Crystal & Symmetry & Functional & Remark & Mixing enthalpy with respect to Fd-3m CdIn$_{2}$O$_{4}$ and Fd-3m CdAl$_{2}$O$_{4}$ [meV atom⁻¹] \\
\hline
CdAlInO$_{4}$ & Imma, orthorhombic & sX-LDA & doubtful: it includes the strain energy of another functional's geometry & 41.55 \\